Calculated properties

[LAK ΔSCF on r2SCAN geometries] amorphous InGaZnO_x (In/Ga/Zn molar ratio 1/2/1), nearest metal to an H on metal at an O vacancy holding one H (charge -1; with two electrons trapped on metals) (remark: not checked against measurements; a learned potential made the glass; some sites may ionize in a larger cell; most sites are probably less stable than at charge +1): scatter (1σ) of the core-level In 3d binding-energy shift (over 4 sites where that is In) = 0.10 eV